DFT results

Calculations on Tl2HgCl3F in Immm with r²SCAN+rVV10 yield an avg. Bader charge (Tl) of 0.78 e, an avg. Bader charge (Hg) of 1.08 e, an avg. Bader charge (Cl) of -0.64 e and an avg. Bader charge (F) of -0.73 e.